Sr₄Zn [I4/m], (101) surface plane, 7.5 Å film by WC → density of states within about 0.2 eV of the Fermi level 1.010 states/eV per atom
MnFe₃Ni [R3m], (112̄0) surface plane, 6.1 Å film by LDA (remark: doubtful) → density of states within about 0.2 eV of the Fermi level 1.411 states/eV per atom, spin polarisation near the Fermi level -17.04 %, largest spin moment on one atom 3.171 μB
Mg₅Zn [R32], (101̄0) surface plane, 9.2 Å film by HSE06 → density of states within about 0.2 eV of the Fermi level 0.377 states/eV per atom
Ir₂CuO₆ [P4₂/mnm], (100) surface plane, 6.7 Å film by r2SCAN → density of states within about 0.2 eV of the Fermi level 0.506 states/eV per atom
CrRu3 [Pmmn] by PBEsol → density of states within about 0.2 eV of the Fermi level 0.988 states/eV per atom
Ti₃Zn₂N [P4₁32], (001) surface plane, 5.1 Å film by HISS → density of states within about 0.2 eV of the Fermi level 0.580 states/eV per atom
Hf₅C₄N [I4/m] by r2SCAN → density of states within about 0.2 eV of the Fermi level 0.138 states/eV per atom
Mg₃RhAl₃Si₂ [P6̄2m], (101̄0) surface plane, 11.6 Å film by HSE06 → density of states within about 0.2 eV of the Fermi level 0.273 states/eV per atom